Calculations on CdAsO2F in P21/m with r²SCAN yield a Vzz(F) of -4.13 ×10²¹ V/m² and a fluorine electric field gradient (EFG) asymmetry parameter of 0.68.

Calculations on Ru2MgBaO8 in P-3 with r²SCAN yield a Vzz(Ba) of -10.8 ×10²¹ V/m², a barium electric field gradient (EFG) asymmetry parameter of 0.00, an absolute value of the nuclear quadrupole coupling constant of barium of 61.9 MHz, a position of the highest-frequency peak in the barium NQR spectrum of 31.0 MHz, a Vzz(Mg) of -0.50 ×10²¹ V/m² and a magnesium electric field gradient (EFG) asymmetry parameter of 0.00.

Calculations on NbTlOBr4 in C2 with r²SCAN+rVV10 yield a Vzz(Tl) of -2.35 ×10²¹ V/m², a thallium electric field gradient (EFG) asymmetry parameter of 0.01, a Vzz(Nb) of -16.0 ×10²¹ V/m², a niobium electric field gradient (EFG) asymmetry parameter of 0.09, an absolute value of the nuclear quadrupole coupling constant of niobium of 124 MHz and a position of the highest-frequency peak in the niobium NQR spectrum of 20.6 MHz.

With r²SCAN, we obtain for V2CSb in P63/mmc a Vzz(Sb) of -26.1 ×10²¹ V/m², an antimony electric field gradient (EFG) asymmetry parameter of 0.00, an absolute value of the nuclear quadrupole coupling constant of antimony of 343 MHz and a position of the highest-frequency peak in the antimony NQR spectrum of 103 MHz.

Calculations on strontium orthoborate (Sr3(BO3)2) in R-3c with r²SCAN yield a Vzz(Sr) of 8.82 ×10²¹ V/m², a strontium electric field gradient (EFG) asymmetry parameter of 0.02, an absolute value of the nuclear quadrupole coupling constant of strontium of 65.1 MHz, a position of the highest-frequency peak in the strontium NQR spectrum of 10.8 MHz, a Vzz(B) of 2.68 ×10²¹ V/m² and a boron electric field gradient (EFG) asymmetry parameter of 0.00.

Calculations on Ni8ScP2 in C2/m with r²SCAN yield a Vzz(Sc) of -1.34 ×10²¹ V/m², a scandium electric field gradient (EFG) asymmetry parameter of 0.92, an absolute value of the nuclear quadrupole coupling constant of scandium of 7.12 MHz, a position of the highest-frequency peak in the scandium NQR spectrum of 1.39 MHz, a Vzz(P) of 1.54 ×10²¹ V/m² and a phosphorus electric field gradient (EFG) asymmetry parameter of 0.85.

Calculations on AuCu2La8 in C2/m with r²SCAN yield a Vzz(Cu) of 5.12 ×10²¹ V/m², a copper electric field gradient (EFG) asymmetry parameter of 0.48, an absolute value of the nuclear quadrupole coupling constant of copper of 27.2 MHz and a position of the highest-frequency peak in the copper NQR spectrum of 14.1 MHz.

Calculations on InTeS2 in R-3m with r²SCAN+rVV10 yield a Vzz(In) of 0.82 ×10²¹ V/m², an indium electric field gradient (EFG) asymmetry parameter of 0.00, an absolute value of the nuclear quadrupole coupling constant of indium of 15.3 MHz, a position of the highest-frequency peak in the indium NQR spectrum of 2.54 MHz, a Vzz(Te) of 84.7 ×10²¹ V/m² and a tellurium electric field gradient (EFG) asymmetry parameter of 0.00.

Calculations on RbBa(CO3)F in P-6m2 with r²SCAN yield a Vzz(Rb) of -2.96 ×10²¹ V/m², a rubidium electric field gradient (EFG) asymmetry parameter of 0.00, an absolute value of the nuclear quadrupole coupling constant of rubidium of 9.56 MHz, a position of the highest-frequency peak in the rubidium NQR spectrum of 4.78 MHz, a Vzz(Ba) of -0.185 ×10²¹ V/m² and a barium electric field gradient (EFG) asymmetry parameter of 0.00.

With r²SCAN, we obtain for Ni4Ca3Si2 in C2/m a Vzz(Si) of 4.89 ×10²¹ V/m² and a silicon electric field gradient (EFG) asymmetry parameter of 0.24.

Calculations on CrBiO4Cl in C2/m with r²SCAN yield a Vzz(Bi) of -11.9 ×10²¹ V/m², a bismuth electric field gradient (EFG) asymmetry parameter of 0.33, an absolute value of the nuclear quadrupole coupling constant of bismuth of 121 MHz, a position of the highest-frequency peak in the bismuth NQR spectrum of 20.0 MHz, a Vzz(Cr) of 2.48 ×10²¹ V/m² and a chromium electric field gradient (EFG) asymmetry parameter of 0.63.

Calculations on Zr2N in P42/mnm with r²SCAN yield a Vzz(Zr) of 8.76 ×10²¹ V/m², a zirconium electric field gradient (EFG) asymmetry parameter of 0.43, an absolute value of the nuclear quadrupole coupling constant of zirconium of 37.3 MHz, a position of the highest-frequency peak in the zirconium NQR spectrum of 10.8 MHz, a Vzz(N) of 0.15 ×10²¹ V/m² and a nitrogen electric field gradient (EFG) asymmetry parameter of 0.56.

Calculations on AlFe2Ge in P4/mmm with r²SCAN yield a Vzz(Fe) of -3.84 ×10²¹ V/m², an iron electric field gradient (EFG) asymmetry parameter of 0.06, a Vzz(Al) of 0.75 ×10²¹ V/m², an aluminum electric field gradient (EFG) asymmetry parameter of 0.26, an absolute value of the nuclear quadrupole coupling constant of aluminum of 2.67 MHz and a position of the highest-frequency peak in the aluminum NQR spectrum of 0.791 MHz.

With r²SCAN, we obtain for Pu2C2Br in C2/c a Vzz(C) of -3.16 ×10²¹ V/m², a carbon electric field gradient (EFG) asymmetry parameter of 0.53, a Vzz(Br) of 5.45 ×10²¹ V/m², a bromine electric field gradient (EFG) asymmetry parameter of 0.82, an absolute value of the nuclear quadrupole coupling constant of bromine of 40.7 MHz and a position of the highest-frequency peak in the bromine NQR spectrum of 22.5 MHz.

Calculations on In4Zr2Sc3 in C2/m with r²SCAN yield a Vzz(Zr) of -4.15 ×10²¹ V/m², a zirconium electric field gradient (EFG) asymmetry parameter of 0.26, an absolute value of the nuclear quadrupole coupling constant of zirconium of 17.7 MHz and a position of the highest-frequency peak in the zirconium NQR spectrum of 5.23 MHz.

With r²SCAN, we obtain for InZnY in P-6m2 a Vzz(Y) of -3.71 ×10²¹ V/m², an yttrium electric field gradient (EFG) asymmetry parameter of 0.00, a Vzz(Zn) of 4.57 ×10²¹ V/m², a zinc electric field gradient (EFG) asymmetry parameter of 0.00, an absolute value of the nuclear quadrupole coupling constant of zinc of 13.5 MHz and a position of the highest-frequency peak in the zinc NQR spectrum of 4.05 MHz.

Calculations on Y2MgRhO6 in P21/c with r²SCAN yield a Vzz(Y) of -7.29 ×10²¹ V/m², an yttrium electric field gradient (EFG) asymmetry parameter of 0.46, a Vzz(Mg) of 0.59 ×10²¹ V/m², a magnesium electric field gradient (EFG) asymmetry parameter of 0.56, an absolute value of the nuclear quadrupole coupling constant of magnesium of 2.82 MHz and a position of the highest-frequency peak in the magnesium NQR spectrum of 0.801 MHz.

Calculations on MnTeCl6 in C2/m with r²SCAN+U+rVV10 yield a Vzz(Mn) of -1.04 ×10²¹ V/m², a manganese electric field gradient (EFG) asymmetry parameter of 0.13, an absolute value of the nuclear quadrupole coupling constant of manganese of 8.33 MHz, a position of the highest-frequency peak in the manganese NQR spectrum of 2.49 MHz, a Vzz(Te) of 1.32 ×10²¹ V/m² and a tellurium electric field gradient (EFG) asymmetry parameter of 0.10.

With r²SCAN, we obtain for ZnPd2Hf in P4/mmm a Vzz(Hf) of 2.55 ×10²¹ V/m², a hafnium electric field gradient (EFG) asymmetry parameter of 0.00, an absolute value of the nuclear quadrupole coupling constant of hafnium of 208 MHz, a position of the highest-frequency peak in the hafnium NQR spectrum of 44.6 MHz, a Vzz(Pd) of -2.99 ×10²¹ V/m² and a palladium electric field gradient (EFG) asymmetry parameter of 0.00.

Calculations on Au2Mg8Ge in Immm with r²SCAN yield a Vzz(Ge) of 6.49 ×10²¹ V/m², a germanium electric field gradient (EFG) asymmetry parameter of 0.72, an absolute value of the nuclear quadrupole coupling constant of germanium of 30.8 MHz and a position of the highest-frequency peak in the germanium NQR spectrum of 4.91 MHz.

With r²SCAN, we obtain for AlAuTa in P4/nmm a Vzz(Ta) of 7.65 ×10²¹ V/m², a tantalum electric field gradient (EFG) asymmetry parameter of 0.00, an absolute value of the nuclear quadrupole coupling constant of tantalum of 586 MHz, a position of the highest-frequency peak in the tantalum NQR spectrum of 126 MHz, a Vzz(Al) of -0.99 ×10²¹ V/m² and an aluminum electric field gradient (EFG) asymmetry parameter of 0.00.

Calculations on TaBa3N3Cl2 in P63cm with r²SCAN yield a Vzz(Ta) of -14.5 ×10²¹ V/m², a tantalum electric field gradient (EFG) asymmetry parameter of 0.08, an absolute value of the nuclear quadrupole coupling constant of tantalum of 1109 MHz and a position of the highest-frequency peak in the tantalum NQR spectrum of 238 MHz.

Calculations on PuIBr in C2/m with r²SCAN+rVV10 yield a Vzz(I) of 4.79 ×10²¹ V/m², an iodine electric field gradient (EFG) asymmetry parameter of 0.50, an absolute value of the nuclear quadrupole coupling constant of iodine of 79.7 MHz, a position of the highest-frequency peak in the iodine NQR spectrum of 22.9 MHz, a Vzz(Br) of 2.16 ×10²¹ V/m² and a bromine electric field gradient (EFG) asymmetry parameter of 0.79.

With r²SCAN+rVV10, we obtain for Tl2KBSe3 in P21/m a Vzz(K) of -0.70 ×10²¹ V/m², a potassium electric field gradient (EFG) asymmetry parameter of 0.86, an absolute value of the nuclear quadrupole coupling constant of potassium of 1.03 MHz, a position of the highest-frequency peak in the potassium NQR spectrum of 0.574 MHz, a Vzz(Tl) of 9.09 ×10²¹ V/m² and a thallium electric field gradient (EFG) asymmetry parameter of 0.78.

Calculations on Na3NpO4(OH)2·6H2O in C2/c with r²SCAN+rVV10 yield a Vzz(Np) of -71.2 ×10²¹ V/m² and a neptunium electric field gradient (EFG) asymmetry parameter of 0.47.

Calculations on CsYSnBr6 in P312 with r²SCAN+rVV10 yield a Vzz(Cs) of -0.87 ×10²¹ V/m², a cesium electric field gradient (EFG) asymmetry parameter of 0.00, an absolute value of the nuclear quadrupole coupling constant of cesium of 0.072 MHz, a position of the highest-frequency peak in the cesium NQR spectrum of 0.015 MHz, a Vzz(Y) of -0.90 ×10²¹ V/m² and an yttrium electric field gradient (EFG) asymmetry parameter of 0.00.

Calculations on MnW8 in I4/mmm with r²SCAN yield a Vzz(Mn) of -0.92 ×10²¹ V/m², a manganese electric field gradient (EFG) asymmetry parameter of 0.00, an absolute value of the nuclear quadrupole coupling constant of manganese of 7.34 MHz and a position of the highest-frequency peak in the manganese NQR spectrum of 2.20 MHz.

With r²SCAN+rVV10, we obtain for C10H17N3O5S in P21 a Vzz(S) of 22.4 ×10²¹ V/m², a sulfur electric field gradient (EFG) asymmetry parameter of 0.46, an absolute value of the nuclear quadrupole coupling constant of sulfur of 37.5 MHz and a position of the highest-frequency peak in the sulfur NQR spectrum of 19.4 MHz.

Calculations on Mn2AtCl3 in P-3m1 with r²SCAN+U+rVV10 yield a Vzz(At) of 23.9 ×10²¹ V/m², an astatine electric field gradient (EFG) asymmetry parameter of 0.00, a Vzz(Cl) of -3.25 ×10²¹ V/m², a chlorine electric field gradient (EFG) asymmetry parameter of 0.63, an absolute value of the nuclear quadrupole coupling constant of chlorine of 6.41 MHz and a position of the highest-frequency peak in the chlorine NQR spectrum of 3.41 MHz.

Calculations on AcPd3Au2 in P6/mmm with r²SCAN yield a Vzz(Ac) of 24.7 ×10²¹ V/m², an actinium electric field gradient (EFG) asymmetry parameter of 0.00, a Vzz(Pd) of -9.68 ×10²¹ V/m², a palladium electric field gradient (EFG) asymmetry parameter of 0.69, an absolute value of the nuclear quadrupole coupling constant of palladium of 155 MHz and a position of the highest-frequency peak in the palladium NQR spectrum of 43.0 MHz.

Calculations on Pt2TiMgSr in I-4m2 with r²SCAN yield a Vzz(Sr) of 3.58 ×10²¹ V/m², a strontium electric field gradient (EFG) asymmetry parameter of 0.00, an absolute value of the nuclear quadrupole coupling constant of strontium of 26.4 MHz, a position of the highest-frequency peak in the strontium NQR spectrum of 4.41 MHz, a Vzz(Mg) of 1.17 ×10²¹ V/m² and a magnesium electric field gradient (EFG) asymmetry parameter of 0.00.

Calculations on Sn2ZnNi8 in Immm with r²SCAN yield a Vzz(Zn) of -1.23 ×10²¹ V/m², a zinc electric field gradient (EFG) asymmetry parameter of 0.39, an absolute value of the nuclear quadrupole coupling constant of zinc of 3.63 MHz, a position of the highest-frequency peak in the zinc NQR spectrum of 1.06 MHz, a Vzz(Sn) of -10.6 ×10²¹ V/m² and a tin electric field gradient (EFG) asymmetry parameter of 0.01.